DFT results

Formula & Symmetry & Case & Method & Calculated E$_{gap}$ (HOMO-LUMO) [eV] \\
\hline
cubic barium disilicide & - & N$_{Si}$, 12.5% N & optB88-vdW & 0.000 \\
Pb$_{2}$CdSSe$_{2}$ & Imm2 & neutral Cd$_{i}$, 30-atom cell & DFT (r2SCAN) & 0.093 \\